r2SCAN meta-GGA run on rhombohedral Sr3YScO6 (R-3c) finished: modulus of elasticity in shear = 60 GPa, Young's modulus of elasticity = 151 GPa
r2SCAN+rVV10 run on trigonal HgMo2Te4 (P-3m1) finished: modulus of elasticity in shear = 20 GPa, Young's modulus of elasticity = 50 GPa
r2SCAN meta-GGA run on trigonal AgCr2As2S4 (P3m1) finished: modulus of elasticity in shear = 26 GPa, Young's modulus of elasticity = 68 GPa
r2SCAN meta-GGA run on TlIn(BO3)2 (R32) finished: modulus of elasticity in shear = 60 GPa, Young's modulus of elasticity = 159 GPa
r2SCAN+rVV10 run on hexagonal Nb16Sn5C12 (P-6m2) finished: modulus of elasticity in shear = 110 GPa, Young's modulus of elasticity = 280 GPa
r2SCAN+rVV10 run on cubic KMg4Te4I (P213) finished: modulus of elasticity in shear = 12 GPa, Young's modulus of elasticity = 31 GPa
r2SCAN meta-GGA run on rhombohedral Na3Cu3P2 (R-3m) finished: modulus of elasticity in shear = 22 GPa, Young's modulus of elasticity = 56 GPa
r2SCAN meta-GGA run on trigonal PbTcO3 (P31c) finished: modulus of elasticity in shear = 48 GPa, Young's modulus of elasticity = 121 GPa
r2SCAN meta-GGA run on Bi4V2O11 (P21/c) finished: modulus of elasticity in shear = 36 GPa, Young's modulus of elasticity = 88 GPa
r2SCAN meta-GGA run on Co4AsP3 (P21/m) finished: modulus of elasticity in shear = 108 GPa, Young's modulus of elasticity = 271 GPa
r2SCAN meta-GGA run on orthorhombic TiAg2Al5 (Pmma) finished: modulus of elasticity in shear = 51 GPa, Young's modulus of elasticity = 132 GPa
r2SCAN meta-GGA run on rhombohedral ScTi2Tc2 (R-3m) finished: modulus of elasticity in shear = 67 GPa, Young's modulus of elasticity = 174 GPa
r2SCAN meta-GGA run on monoclinic MnNb35N18 (Cm) finished: modulus of elasticity in shear = 128 GPa, Young's modulus of elasticity = 330 GPa
r2SCAN+rVV10 run on HfI2Cl2 (P2/c) finished: modulus of elasticity in shear = 8 GPa, Young's modulus of elasticity = 19 GPa
r2SCAN meta-GGA run on PbCl2-type BaF2 finished: modulus of elasticity in shear = 21 GPa, Young's modulus of elasticity = 56 GPa [measured: BaF2 (Fm-3m): shear modulus = 25.2 GPa (295 K, Hill average of single-crystal elastic constants), Young's modulus = 65.3 GPa (single crystal, in the (111) plane, from single-crystal elastic compliances)]
r2SCAN meta-GGA run on cubic Ba3LaB24 (Im-3m) finished: modulus of elasticity in shear = 143 GPa, Young's modulus of elasticity = 330 GPa
r2SCAN meta-GGA run on monoclinic Nb3VWReB4 (Pm) finished: modulus of elasticity in shear = 204 GPa, Young's modulus of elasticity = 497 GPa
DFT-LDA run on rhombohedral AgBi2Te4 (R-3m) finished: modulus of elasticity in shear = 12 GPa, Young's modulus of elasticity = 33 GPa
r2SCAN meta-GGA run on cubic MgNiIn (F-43m) finished: modulus of elasticity in shear = 27 GPa, Young's modulus of elasticity = 72 GPa
r2SCAN+rVV10 run on cubic Ca3HgTe3Se (Pm-3m) finished: modulus of elasticity in shear = 24 GPa, Young's modulus of elasticity = 61 GPa
r2SCAN meta-GGA run on rhombohedral InBO2 (R-3) finished: modulus of elasticity in shear = 24 GPa, Young's modulus of elasticity = 58 GPa
r2SCAN+rVV10 run on rhombohedral Ba3Ca5Te8 (R-3m) finished: modulus of elasticity in shear = 23 GPa, Young's modulus of elasticity = 57 GPa
r2SCAN+rVV10 run on cubic Cs2AgScCl6 (Fm-3m) finished: modulus of elasticity in shear = 14 GPa, Young's modulus of elasticity = 36 GPa
r2SCAN meta-GGA run on tetragonal Hf5FeSb2 (I4/mcm) finished: modulus of elasticity in shear = 58 GPa, Young's modulus of elasticity = 149 GPa